wurtzite GaN with Mg on 25% of the cation sites and Sn on 25% of the cation sites, stress-free, one quasi-random Ga24Mg12Sn12N48 cell | DFT-LDA (remark: not checked against measurements; the gap is narrow, which makes responses unsure) | longitudinal wave velocity along the c axis at constant electric displacement 7.24 km s⁻¹
wurtzite AlN alloyed with Nd at 4.17% of the cation sites, zero external stress, random alloy modelled by one Al46Nd2N48 SQS | r2SCAN+rVV10 | longitudinal wave velocity along the c axis at constant electric displacement 10.42 km s⁻¹
wurtzite-structure AlN containing 16.7 at.% magnesium and 8.33 at.% tantalum relative to total cations, (0001) epitaxial film, -1% biaxial strain, alloy modeled by one Al36Mg8Ta4N48 SQS | r2SCAN meta-GGA (remark: not checked against measurements) | longitudinal wave velocity along the c axis at constant electric displacement 9.13 km s⁻¹
wurtzite-structure ZnO containing 8.33 at.% sodium and 8.33 at.% indium relative to total cations, zero external stress, random alloy modelled by one Zn40Na4In4O48 SQS | r2SCAN+rVV10 (remark: not checked against measurements) | longitudinal wave velocity along the c axis at constant electric displacement 5.95 km s⁻¹
wurtzite Al0.67Sc0.33N alloyed with In at 12.5% of the cation sites, zero external stress, random alloy modelled by one Al26Sc16In6N48 SQS | r2SCAN meta-GGA | longitudinal wave velocity along the c axis at constant electric displacement 8.01 km s⁻¹
wurtzite-structure AlN containing 16.7 at.% magnesium and 16.7 at.% hafnium relative to total cations, (0001) epitaxial film, 0% biaxial strain, alloy modeled by one Al32Mg8Hf8N48 SQS | DFT-LDA (remark: not checked against measurements) | longitudinal wave velocity along the c axis at constant electric displacement 7.51 km s⁻¹
wurtzite-structure GaN containing 8.33 at.% zinc and 8.33 at.% silicon relative to total cations, (0001) epitaxial film, 0% biaxial strain, alloy modeled by one Ga40Zn4Si4N48 SQS | r2SCAN+rVV10 (remark: not checked against measurements) | longitudinal wave velocity along the c axis at constant electric displacement 8.21 km s⁻¹
w-Al0.83Sc0.17N with 12.5% O on the anion sublattice and 4.17% compensating vacancies on the cation sublattice, zero external stress, random alloy modelled by one Al38Sc8N42O6 SQS | HSE06 hybrid DFT | longitudinal wave velocity along the c axis at constant electric displacement 9.46 km s⁻¹
wurtzite GaN with In on 4.17% of the cation sites, stress-free, one quasi-random Ga46In2N48 cell | DFT-LDA (remark: not checked against measurements) | longitudinal wave velocity along the c axis at constant electric displacement 8.00 km s⁻¹
wurtzite-structure GaN containing 25 at.% zinc and 25 at.% zirconium relative to total cations, zero external stress, random alloy modelled by one Ga24Zn12Zr12N48 SQS | r2SCAN meta-GGA (remark: not checked against measurements) | longitudinal wave velocity along the c axis at constant electric displacement 6.44 km s⁻¹
wurtzite GaN with La on 16.7% of the cation sites, (0001) film at 0% biaxial strain, one quasi-random Ga40La8N48 cell | r2SCAN meta-GGA (remark: not checked against measurements) | longitudinal wave velocity along the c axis at constant electric displacement 6.84 km s⁻¹
wurtzite GaN alloyed with Lu at 8.33% of the cation sites, (0001) epitaxial film, +2% biaxial strain, alloy modeled by one Ga44Lu4N48 SQS | DFT (PBEsol) (remark: not checked against measurements) | longitudinal wave velocity along the c axis at constant electric displacement 6.91 km s⁻¹
wurtzite AlN with Zr on 6.25% of the cation sites and compensating vacancies on 2.08% of the cation sites, (0001) film at +1% biaxial strain, one quasi-random Al44Zr3N48 cell | DFT-LDA (remark: not checked against measurements) | longitudinal wave velocity along the c axis at constant electric displacement 9.75 km s⁻¹
wurtzite AlN with Zn on 8.33% of the cation sites and Ti on 8.33% of the cation sites, (0001) film at -1% biaxial strain, one quasi-random Al40Zn4Ti4N48 cell | r2SCAN meta-GGA (remark: not checked against measurements) | longitudinal wave velocity along the c axis at constant electric displacement 10.25 km s⁻¹
wurtzite-structure AlN containing 6.25 at.% magnesium and 2.08 at.% tungsten relative to total cations, zero external stress, random alloy modelled by one Al44Mg3WN48 SQS | r2SCAN+rVV10 | longitudinal wave velocity along the c axis at constant electric displacement 10.31 km s⁻¹
wurtzite-structure GaN containing 25 at.% zinc and 25 at.% hafnium relative to total cations, zero external stress, random alloy modelled by one Ga24Zn12Hf12N48 SQS | HSE06 hybrid DFT (remark: not checked against measurements) | longitudinal wave velocity along the c axis at constant electric displacement 5.78 km s⁻¹